Crystal	Space group	Method	Transverse speed of sound in a polycrystal [km/s]	Elastic Debye temperature [K]
Ni3Pd3In2Sn4	Imm2, orthorhombic	PET-OMat-S (machine-learned potential)	2.112	263.2